We ran DFT-HSE06 on substitutional arsenic next to interstitial nitrogen in Si (lowest-energy structure taken separately for each charge) and found that its change in formation energy at a hydrostatic volume change of -1.5% (charge 0) is 96 meV, its change in formation energy at a hydrostatic volume change of +1.5% (charge 0) is -96 meV, its change in formation energy at -2% biaxial strain in the (001) plane in the most favourable orientation (charge 0) is 32 meV, its change in formation energy at +2% biaxial strain in the (001) plane in the most favourable orientation (charge 0) is -236 meV, its change in formation energy at -1% strain under uniaxial stress along [110] in the most favourable orientation (charge 0) is -15 meV and its change in formation energy at +1% strain under uniaxial stress along [110] in the most favourable orientation (charge 0) is -102 meV. When the gas-phase dissociative electron attachment e⁻ + BMe(NMe2)2 → BMe(NMe2)⁻ + NMe2 is calculated with PBE0-D3(BJ)//ωB97X-D3(BJ) (remark: not checked against measurements), the thermochemical threshold energy at 0 K is 4.70 eV. We ran DFT-r2SCAN on the As vacancy at the Ga core of the 30° Shockley partial in GaAs (space group F-43m) (Burgers vector 1/6⟨112⟩, line along ⟨110⟩, glide plane (111), core structure: glide set, with its core atoms paired along the line, one defect per 16.0 Å of line) (remark: this method missed its lab check in Si) and found that its binding energy to the dislocation (positive if they attract, charge 0) is 1.13 eV. When decohesion between adjacent (111) planes in TiN (space group Fm-3m, No. 225) (cut with steps, periodic cell with sides 5.98 and 5.98 Å and included angle 60°) is calculated with PBEsol on rescaled r2SCAN geometries (remark: not checked against measurements), the relaxed work of separation (both faces together, for the lowest structure found in r2SCAN) is 5.90 J/m². We ran r2SCAN on r2SCAN+rVV10 geometries on a C atom (bonded to 3 H and C) of intact adsorbed EtSH on fluorinated (-111) surface of monoclinic HfO2 with 18.3 F atoms per nm² (coverage = 0.76/nm2) (remark: the surface is metastable, as it has a lower form; a bond of the surface opens) and found that its Bader charge of C (ground state) is 0.05 e, its Bader charge of C (with the core hole, counting its charge) is -1.09 e and its adsorbate's gain of Bader electrons with the core hole (which overstates the charge transfer) is 0.10. We ran HSE06 on r2SCAN geometries on an O atom (bonded to 3 In; 2.88 Å from the defect) at interstitial H (charge -1; as H on metal; nearest metals Zn at 1.6 Å, In at 2.1 Å, In at 2.3 Å, Zn at 2.6 Å and Zn at 3.1 Å) in amorphous InZnO_x (In/Zn = 1/1) (remark: such values missed their lab check; a learned potential made the glass; usually not the lowest form at this charge; includes a lasting rearrangement of the glass) and found that its quadrupole coupling C_Q of ¹⁷O is 4.60 MHz. When diffusion of the Sc self-interstitial in bulk Al3Sc is calculated with DFT-r2SCAN (remark: this method missed its lab check; the defect's lowest form includes an antisite, and might come apart; a path might leave an antisite behind), the migration barrier is 0.80 eV. When a regular Si-Si bond with added 2 H near the interface of nitrided SiO2 on Si(001) (1.2 Å from interface 1 on the Si side) is calculated with TASK (remark: one site in one model; shallow levels aren't counted), the stable charge across the gap of Si is 0.00 e. We ran scalar-relativistic MP2 on a pair of neutral Ti and Sb atoms in vacuum (zero of energy at infinitely separated atoms, lowest electronic state obtained) (remark: not checked against measurements) and found that its interaction energy (0.25 Å apart) is 11428.1 eV, its interaction energy (0.3 Å apart) is 7378.6 eV, its interaction energy (0.35 Å apart) is 4973.2 eV, its interaction energy (0.4 Å apart) is 3488.9 eV, its interaction energy (0.5 Å apart) is 1888.0 eV and its interaction energy (0.6 Å apart) is 1052.1 eV. We ran a collision-limit estimate on ωB97M-V//PBE0-D3(BJ) on the gas-phase reaction Ni(Me-amd)2 → Ni(Me-amd) + Me-amd (Me-amd: N,N'-dimethylacetamidinato) (remark: not checked against measurements; unsure, as CCSD(T) disagrees) and found that its log10 of an upper bound on the high-pressure rate constant in s⁻¹ (200 °C) is -17.3, its log10 of an upper bound on the high-pressure rate constant in s⁻¹ (300 °C) is -10.5 and its log10 of an upper bound on the high-pressure rate constant in s⁻¹ (400 °C) is -5.8. When the reaction Ru(PhEt)(Et-chd) → Ru(PhEt)* + Et-chd (Ru(PhEt)(Et-chd) = (1-ethyl-1,4-cyclohexadiene)(ethylbenzene)ruthenium) on AlN(0001) surface terminated by NH2 on three quarters of the top Al and by NH3 on the remaining quarter (A = 1.00 nm², P = 10 Pa) is calculated with transition-state theory on HSE06-D3(BJ)//r2SCAN+rVV10 (remark: r2SCAN+rVV10 missed its lab check on sticking probabilities; a lower path may exist; an upper limit; from a constrained structure, not a true saddle; the polar slab has an unscreened field; with estimated vibrations), the log10 of the reaction probability per collision (250 °C) is -20.1. We ran scalar-relativistic r2SCAN on a pair of neutral Ne and W atoms in vacuum (b = 0 trajectory on the lowest electronic state found, as a function of relative translational energy) (remark: not checked against measurements) and found that its distance of closest approach (at 1000 eV) is 0.512 Å and its distance of closest approach (at 3000 eV) is 0.3506 Å. We ran harmonic transition-state theory on optB88-vdW//rev-vdW-DF2 on the reaction Ru(EtCp)2* + H* → Ru(EtCp)* + EtCpH* on Ru(0001) precovered with 10.1 H per nm² (1.59 nm² cell, EtCpH: 1-ethylcyclopentadiene) (remark: the same calculation in rev-vdW-DF2 missed its lab check on clean surfaces' barriers; the search may have missed a lower arrangement of the layer; the path may rise further; only an estimate, as no saddle converged; may be too fast, as any rise to the separated fragments isn't counted) and found that its log10 of the forward rate constant in s⁻¹ (200 °C, per site at unit coverages) is 2.0, its log10 of the forward rate constant in s⁻¹ (300 °C, per site at unit coverages) is 3.9 and its log10 of the forward rate constant in s⁻¹ (400 °C, per site at unit coverages) is 5.3. We ran r2SCAN+rVV10 on PCl3(ads) on clean Rh(111) (molecularly adsorbed at 1.01 per nm²) (remark: at best metastable, as a reacted form is lower in r2SCAN+rVV10) and found that its shortest bond from adsorbate Cl to surface Rh is 2.49 Å, its shortest bond from adsorbate P to surface Rh is 2.10 Å and its largest change in P-Cl bond length on adsorption is 0.109 Å. We ran DFT-r2SCAN on interstitial hydrogen in Mo3Si (space group Pm-3n, No. 223) and found that its relaxation volume (216-site supercell) is 3.7 Å³, its distance from the defect atom to the nearest Mo atom is 1.80 Å and its Bader charge of the H defect atom is -0.52 e. We ran binary-encounter-Bethe (BEB) theory on Hartree-Fock orbitals with an ωB97M-V threshold on gaseous AsH2(NHtBu) (name: (tert-butylamino)arsine) (remark: not checked against measurements) and found that its total electron-impact ionization cross section at 70 eV is 17.4 Å², its total electron-impact ionization cross section at 100 eV is 16.8 Å², its total electron-impact ionization cross section at 200 eV is 13.1 Å², its total electron-impact ionization cross section at 500 eV is 7.60 Å² and its total electron-impact ionization cross section at 1000 eV is 4.58 Å². When gaseous VI (name: vanadium monoiodide) is calculated with r2SCAN-D4//ωB97X-D3(BJ) (remark: not checked against measurements), the adiabatic ionization energy is 7.25 eV. We ran scalar-relativistic MP2 on an isolated pair of neutral Sc and Mn atoms (lowest electronic state found, head-on collision, by centre-of-mass energy) (remark: not checked against measurements; far from CCSD(T), as second order isn't enough) and found that its distance of closest approach (at 10 eV) is 1.232 Å and its distance of closest approach (at 30 eV) is 1.093 Å. We ran r2SCAN ΔSCF on r2SCAN+rVV10 geometries on a Si atom (bonded to 3 Cl and Si) of intact adsorbed Si2Cl6 on a-Si3N4 with 4.3 NH2/nm² and 4.3 NH/nm² (coverage = 0.86/nm2) (remark: not checked against measurements; one small patch, and a learned potential made the glass; the surface is metastable, as it has a lower form) and found that its core-level Si 2p3/2 binding-energy shift (relative to Si bonded to 3 Cl and Si in gaseous Si2Cl6) is -2.54 eV, its initial-state part of the Si 2p3/2 shift (relative to Si bonded to 3 Cl and Si in gaseous Si2Cl6) is -1.49 eV and its final-state (screening) part of the Si 2p3/2 shift (relative to Si bonded to 3 Cl and Si in gaseous Si2Cl6) is -1.05 eV. When AlHF2 adsorbed on the (110) facet of Al3Ta with Al as the terminating layer is calculated with rev-vdW-DF2 (remark: this method missed its lab check on binding energies), the harmonic free energy of adsorption at 10 Pa (200 °C) is -0.78 eV, the harmonic free energy of adsorption at 10 Pa (300 °C) is -0.51 eV and the harmonic free energy of adsorption at 10 Pa (400 °C) is -0.25 eV. We ran HSE06 on r2SCAN geometries on an O atom (bonded to 1 Ga and 2 Zn; 2.85 Å from the defect) at an O vacancy (charge +2; the missing O was bonded to 3 In; nearest metals In at 2.2 Å, In at 2.3 Å, In at 2.4 Å, Zn at 2.8 Å and Ga at 3.4 Å) in a-InGaZnO4 cooled at a rate of 3 × 10¹² K/s (remark: such values missed their lab check; a learned potential made the glass; includes a lasting rearrangement of the glass) and found that its quadrupole coupling C_Q of ¹⁷O is 4.40 MHz. We ran ωB97X-D3(BJ) on gaseous InMeCl⁻ (singlet, anion of: chloro(methyl)indium) and found that its In-C distance is 2.265 Å, its In-Cl distance is 2.575 Å and its C-In-Cl angle is 92 degrees. When Sc-doped wurtzite AlN with Sc on 33.3% of cation sites ((0001) film, in-plane biaxial strain +2%, a single quasi-random Al32Sc16N48 configuration) is calculated with DFT-PBEsol (remark: not checked against measurements), the lattice constant a is 3.334 Å and the lattice constant c is 4.815 Å. When the aqueous cleavage of the Ge-Si bond of Ge(SiH3)(OH)2-SiH3 (a cluster model of SiGe) by HF with HCl (3 further explicit waters, etchant at 1 mol/L, its parts already together, associative path) is calculated with B3LYP-D4/C-PCM (remark: this method missed its lab check; ωB97M-V's barriers for Ge and SiGe are far above those from measured etch rates), the Gibbs energy rise at 25 °C (between the two points that set ωB97M-V's barrier) is 156.4 kJ/mol. We ran HSE06 (partly with r2SCAN force constants) + T-matrix and Boltzmann transport on a bromine dopant on an oxygen site in α-Al2O3 (space group R-3c, No. 167) ([defect] = 1×10²⁰ cm⁻³, q = +1, ignoring scattering from mobile carriers) (remark: the same calculation in r2SCAN missed its lab check on dopants that give free carriers; the defect's scattering is probably a little low) and found that its lattice thermal conductivity at 300 K (perpendicular to c) is 27.1 W/(m K) and its lattice thermal conductivity at 300 K (along c) is 28.0 W/(m K). When interstitial nitrogen in alpha-quartz SiO2 (total magnetic moment 0 μB for q = +1 and 1 μB for q = 0) is calculated with DD-r2SCAN + one-dimensional multiphonon theory with HSE06 coupling (remark: a lower electronic state was found; depends on where the coupling is taken; such values missed their lab check badly, and real capture can be far faster), the direct multiphonon capture cross-section at 300 K (hole capture at charge 0) is 4.4e-20 cm². When Mg-doped wurtzite ZnO (25% of cations replaced), dopants in full columns along [0001] (unstressed, Zn36Mg12O48 simulation cell, collective (uniform) polarization switching through a layered hexagonal intermediate structure) is calculated with HSE06 on r2SCAN+rVV10 geometries (remark: not checked against measurements), the switching barrier is 88.5 meV per formula unit. We ran DFT-r2SCAN on Mo (space group Im-3m, No. 229) (tensile loading in the [111] direction, uniaxial stress state) (remark: past the first instability in r2SCAN) and found that its shortest Mo-Mo distance (among the unstrained crystal's neighbours, at the highest stress) is 2.66 Å and its longest Mo-Mo distance (among the unstrained crystal's neighbours, at the highest stress) is 3.41 Å. When a single Y atom on freestanding graphene with a double vacancy is calculated with rev-vdW-DF2 on r2SCAN+rVV10 geometries (remark: not checked against measurements; leaving the opening costs more), the barrier to pass through the sheet from where it lands is 2.25 eV. When O1-CoO2 is calculated with optB88-vdW//rev-vdW-DF2 (remark: has imaginary modes; open d shells are described poorly without a U; only collinear orders in a small cell were searched), the net magnetic moment per formula unit is 0.77 μB and the largest atomic moment is 0.57 μB. We ran DFT (LDA) on Pca2₁ ZrO2 with 3.12% Nb on cation sites and 1.56% N on anion sites (fully relaxed, single Zr31NbO63N SQS) and found that its mean static permittivity (at fixed strain) is 25.1, its static permittivity along the long axis a (at fixed strain) is 21.5, its static permittivity along b (at fixed strain) is 27.4 and its static permittivity along the polar axis c (at fixed strain) is 26.3. We ran transition-state theory on r2SCAN+rVV10 (no better than guessing on published processes) on the initial uptake of bis(ethylcyclopentadienyl)ruthenium after the inhibitor trimethoxy(propyl)silane (100 Pa; a layer with a one-molecule gap in each cell wherever it stays) on adsorbate-free W(110) against model SiOCH (methylated a-SiO2, 2.8 Si-bound CH3 and 1.4 OH per square nanometre) (precursor partial pressure 10 Pa) (remark: this method missed its lab check on sticking probabilities; first steps on ideal surfaces, not a film's selectivity; one patch of a glass that a learned potential made; the limits are for a further step that takes 1 s or no time; the slab may have a lower form; this approach missed its lab check on selectivity) and found that its lower limit of log10 of the uptake rate on W(110) over that on SiOCH (150 °C) is 18.8 and its upper limit of log10 of the uptake rate on W(110) over that on SiOCH (150 °C) is 22.8.